(10-10)-oriented wurtzite magnesium telluride surface (P6_3mc, no. 186), 15.8 Å thick layer
functional: DFT-r2SCAN
electron affinity: 3.01 eV

(10-10)-oriented ordered Mg0.5Zn0.5Se surface (P6_3mc, no. 186), 10.8 Å thick layer
functional: DFT-PBE
electron affinity: 4.02 eV

ordered InSe0.5S0.5, free-standing 2D crystal
functional: DFT-PBE
remark: doubtful
electron affinity: 4.48 eV

(11-20)-oriented SnPb4Se5 surface (R-3m, no. 166), 8.7 Å thick layer
functional: DFT-PBE
electron affinity: 3.65 eV